We ran DFT-HSE06 on the Be$_{Al}$-C$_{N}$ associate in 2H-AlN (charge +1, spin 1/2, about Cs symmetry, nucleus: Al with 3 N at 1.86 to 1.88 Å and 1 C at 1.94 Å, 1.94 Å from the atom with the most spin) (remark: this charge is never the stable one; the isotropic part lacks core polarization) and found that its smallest-magnitude principal value of the ²⁷Al hyperfine tensor is -20.6 MHz, its intermediate-magnitude principal component of A(²⁷Al) is -20.7 MHz and its principal ²⁷Al hyperfine coupling of largest magnitude is -22.0 MHz. When Cl on O's site next to F on O's site in alpha-Al2O3 in R-3c (charge +1, spin 1/2, about C1 symmetry, nucleus: Al with 5 O at 1.80 to 2.20 Å, with the most spin) is calculated with DFT-HSE06 (remark: this charge is never the stable one; the isotropic part lacks core polarization), the smallest-magnitude principal value of the ²⁷Al hyperfine tensor is 615 MHz, the intermediate-magnitude principal component of A(²⁷Al) is 615 MHz and the principal ²⁷Al hyperfine coupling of largest magnitude is 693 MHz.